[DFT (PBEsol)] Al2GaN4Y (Pmm2): lowest optical phonon at the zone centre (negative if imaginary) = 127.2 cm⁻¹, mean electronic relative permittivity = 5.973, long-wavelength refractive index (mean over directions) = 2.444
[DFT (PBEsol)] CdPbSe2Te2Zn2 (Cm): bulk modulus = 39 GPa
[optB86b-vdW] Ti4PtCu (Cmmm): density of states within about 0.4 eV of the Fermi level = 0.859 states/eV per atom
[r2SCAN+rVV10] BeZn3SeTe3 (Pmm2): volume = 25.1 Å³ per atom
[r2SCAN+D3(BJ)] S2Se2SnTi (Pm), under an applied pressure of 4 GPa: longest distance from Sn to its first shell of neighbours = 2.647 Å, change in volume = -9.375 %
[PET-OMat-S+D3(BJ) (machine-learned potential)] KNbO3 (Amm2), ε_biax = +1.6% in the (010) plane: energy relative to the unstrained cell = 6.248 meV/atom, mean in-plane stress, positive in tension = 4.537 GPa
[HSE06 hybrid DFT] NbRbSe3 (Cmc21), +2% equibiaxial strain in (001), other strain components zero: calculated smallest direct gap = 0.592 eV, energy relative to the unstrained cell = 2.340 meV/atom, mean in-plane stress, positive in tension = 0.584 GPa
[r2SCAN+rVV10] SrCa2PbTeSe3 (Pm) (remark: doubtful: it includes the strain energy of another functional's geometry): energy of formation = -1.81 eV per atom
[HISS] Al2As2InN (P3m1): calculated band gap = 0.31 eV
[DFT (PBEsol)] AlO4W (C2/m): energy of formation = -2.58 eV per atom
[r2SCAN meta-GGA] BaHf3Se8Sr (Cm), constrained to the BaSrHf3S8 lattice (remark: without LO-TO splitting): top optical phonon = 245 cm⁻¹
[DFT (PBEsol)] ordered Hg0.5Zn0.5Te0.25S0.75 (Cm): shear modulus (Hill average) = 21.04 GPa, Young's modulus (Hill average) = 56.50 GPa, Poisson's ratio (Hill average) = 0.343, longitudinal speed of sound in a polycrystal = 3.677 km/s, transverse speed of sound in a polycrystal = 1.798 km/s, elastic Debye temperature = 208.1 K
[DFT-LDA] B4TiV (P6/mmm), superlattice period 1 + 1: density of states within about 0.4 eV of the Fermi level = 0.322 states/eV per atom
[PBE0] Rb4H4TeS3 (P1), on the lattice of K4H4TeS3: calculated band gap = 2.87 eV
[r2SCAN+rVV10+SOC] Ta4NiIr7 (C2/m), -1% biaxial strain in the (001) plane: volume = 14.7 Å³ per atom
[PET-OMat-S (machine-learned potential)] CoNi7 (Fm-3m) (remark: without LO-TO splitting): top optical phonon = 298 cm⁻¹
[HSE06 hybrid DFT] YGa2AlN4 (I-4), on the lattice of ScGa2AlN4: calculated smallest direct gap = 4.168 eV
[DFT (PBEsol)] ordered FrRbAg2Te1.5Se0.5 (Cm): volume = 34.0 Å³ per atom
[DFT (PBEsol)] CaFH3K2 (Immm), ε_biax = +0.5% in the (001) plane: lowest optical phonon at the zone centre (negative if imaginary) = 65.16 cm⁻¹
[DFT (PBEsol)] Be2Se4TeZn3 (R3m), ε_biax = -2% in the (11-20) plane (remark: without LO-TO splitting): top optical phonon = 561 cm⁻¹
[DFT (PBEsol)] Ga2SSe2 (Imm2): lowest optical phonon at the zone centre (negative if imaginary) = 79.06 cm⁻¹, mean electronic relative permittivity = 7.482, long-wavelength refractive index (mean over directions) = 2.735
[MACE-MPA-0 (machine-learned potential)] Ca3Pb2Pd6Sn (Immm): energy of formation = -0.61 eV per atom
[HSE06 hybrid DFT] Ca2IrZn6 (P-3m1): calculated band gap = 0.00 eV
[GW (G0W0@HSE06)] hexagonal Bi2Ge2Te5 (P-3m1): calculated band gap = 1.01 eV
[DFT (PBEsol)] As4BeHgSn2 (I-4): energy of formation = -0.06 eV per atom
[HSE03] CuNi2Ru (P-6m2), ε_biax = +0.5% in the (11-20) plane: calculated band gap = 0.00 eV
[DFT (PBEsol)] ordered Al0.25Ga0.75N (Pm-3m): mean lattice thermal conductivity at 300 K = 16.13 W/(m K), mean lattice thermal conductivity at 300 K with a single isotope of each element = 16.20 W/(m K)
[RS-DDH] AsGeSe (Pnna), +0.75% strain applied along the [010] axis: calculated band gap = 2.14 eV
[r2SCAN meta-GGA] PtTi3Zn2 (P4mm): lowest optical phonon at the zone centre (negative if imaginary) = 102.5 cm⁻¹
[HSE06 hybrid DFT] InIrRhTi (I-4m2): elastic constant C13 = 171.8 GPa, elastic constant C33 = 335.2 GPa, elastic constant C44 = 111.9 GPa, Poisson's ratio (Hill average) = 0.299, longitudinal speed of sound in a polycrystal = 5.368 km/s, transverse speed of sound in a polycrystal = 2.875 km/s
[DFT-LDA] BaO6PtW (P312): energy of formation = -2.14 eV per atom
[r2SCAN meta-GGA] ordered K0.5Rb0.5HF2 (I422) (remark: without LO-TO splitting): top optical phonon = 1367 cm⁻¹